Simulation summary

When Al on Y's site next to a vacancy of O in cubic Y2O3 [Ia-3] (charge -1, spin 1/2, on the Y site with 6 O at a mean 2.28 Å, about C1 symmetry, nucleus: Y with 5 O at 2.18 to 2.34 Å, 4.12 Å from the atom with the most spin) is calculated with r2SCAN on HSE06 geometries (remark: hardly checked against measurements for such a metal; the orbital term is left out, and may be large; the isotropic part lacks core polarization), the ⁸⁹Y Fermi contact coupling a_iso is -78.1 MHz and the ⁸⁹Y uniaxial hyperfine constant (A∥ − a_iso)/2 is -6.10 MHz.